{"formula": "KAlSi3O8", "sg": "#143", "case": "compare: structure", "xc": "LDA against the same structure", "energy in LDA above the lower structure in its try's report [meV per atom]": 22}
{"formula": "La2SeS2", "sg": "#164", "case": "compare: structure", "xc": "LDA against the same structure", "energy in LDA above the lower structure in its try's report [meV per atom]": 43}
{"formula": "LiOH·H2O", "sg": "P2", "case": "compare: structure", "xc": "LDA against the same structure", "energy in LDA above the lower structure in its try's report [meV per atom]": 103}
{"formula": "cubic Heusler LuPt2In", "case": "compare: structure", "xc": "LDA against the same structure", "energy in LDA above the lower structure in its try's report [meV per atom]": 25}